- In₂AlAsSb₂ (Imm2), under 1.5 GPa pressure: r²SCAN computed band-gap energy 0.56 eV
- Cs₆OCl₄ (R3̄c), +2% biaxial strain parallel to (0001), zero out-of-plane strain: HSE06@PBE computed band-gap energy 3.26 eV